Calculated properties

Within PBE0, Ba2RbPCl2 (P-6m2) (in the CsBa2PCl2 lattice) is found to have a theoretical bandgap energy of 2.5 eV. Within PBE, a two-dimensional structure of Ti3Se5S (under an in-plane biaxial strain of +0.5%) is found to have a theoretical bandgap energy of 0.0 eV. zinc aluminate spinel (Fd-3m) was studied in HSE06@PBE, where its theoretical bandgap energy equals 5.7 eV. In the lab, unstrained MgO (magnesia, Fm-3m) shows a band gap of 7.8 eV. B3 magnesium oxide (in the ZnO lattice) was studied in B3LYP, where its theoretical bandgap energy equals 5.7 eV.